Computed values

GAM gives SrCa$_2$S$_3$ in #164 a C$_{13}$ of 30.57 GPa, a C$_{33}$ of 96.89 GPa, a C$_{44}$ of 39.18 GPa, a Poisson's ratio (Hill) of 0.220, a longitudinal wave velocity of the polycrystalline aggregate of 5.883 km s⁻¹ and a polycrystalline transverse sound velocity of 3.524 km s⁻¹.